{"compound": "hexagonal PbTe (lead telluride)", "space_group": "P6₃/mmc, hexagonal", "system": "+1.6% strain applied along the [11-20] axis", "method": "r2SCAN", "wavenumber of the lowest-lying optical phonon at the Brillouin zone centre (negative if imaginary) [cm^-1]": -28.59}
{"compound": "rhombohedral CuGeSbTe", "space_group": "R3m, rhombohedral", "system": "shear strain of +2.4% between the [0001] and [11-20] directions", "method": "PET-OMAD-S (machine-learned potential)", "wavenumber of the lowest-lying optical phonon at the Brillouin zone centre (negative if imaginary) [cm^-1]": 35.00}
{"compound": "tetragonal PbZrY", "space_group": "P4/nmm, tetragonal", "method": "HSE06", "wavenumber of the lowest-lying optical phonon at the Brillouin zone centre (negative if imaginary) [cm^-1]": 64.85}
{"compound": "monoclinic YP₅ (yttrium pentaphosphide)", "space_group": "P2₁/m, monoclinic", "system": "-0.8% strain applied along the [010] axis", "method": "r2SCAN", "wavenumber of the lowest-lying optical phonon at the Brillouin zone centre (negative if imaginary) [cm^-1]": 105.1}
{"compound": "trigonal Al₃NPAs", "space_group": "P3m1, trigonal", "method": "PBEsol", "wavenumber of the lowest-lying optical phonon at the Brillouin zone centre (negative if imaginary) [cm^-1]": 74.44}
{"compound": "YPd", "space_group": "Cmcm", "method": "r2SCAN", "wavenumber of the lowest-lying optical phonon at the Brillouin zone centre (negative if imaginary) [cm^-1]": 91.73}
{"compound": "monoclinic ordered CdS₀.₂₅Te₀.₇₅", "space_group": "Cm, monoclinic", "method": "r2SCAN", "wavenumber of the lowest-lying optical phonon at the Brillouin zone centre (negative if imaginary) [cm^-1]": 29.58}
{"compound": "tetragonal B₂CS", "space_group": "I-42d, tetragonal", "method": "r2SCAN", "wavenumber of the lowest-lying optical phonon at the Brillouin zone centre (negative if imaginary) [cm^-1]": 403.8, "one-third of the trace of the high-frequency dielectric tensor": 7.433, "polarization-averaged long-wavelength refractive index": 2.726}
{"compound": "trigonal SP₂O₆F₂", "space_group": "P-3, trigonal", "method": "SevenNet-l3i5+D3(BJ) (machine-learned potential)", "wavenumber of the lowest-lying optical phonon at the Brillouin zone centre (negative if imaginary) [cm^-1]": -366.9}
{"compound": "trigonal PtTiHfSe₆", "space_group": "P3m1, trigonal", "method": "rVV10", "wavenumber of the lowest-lying optical phonon at the Brillouin zone centre (negative if imaginary) [cm^-1]": 20.43}
{"compound": "monoclinic Ca₂N₂S", "space_group": "C2/c, monoclinic", "system": "+1.6% strain applied along the [010] axis", "method": "r2SCAN", "wavenumber of the lowest-lying optical phonon at the Brillouin zone centre (negative if imaginary) [cm^-1]": 92.89}
{"compound": "monoclinic SbTe₂", "space_group": "C2/m, monoclinic", "system": "in the AsTe₂ lattice", "method": "r2SCAN", "wavenumber of the lowest-lying optical phonon at the Brillouin zone centre (negative if imaginary) [cm^-1]": 34.85}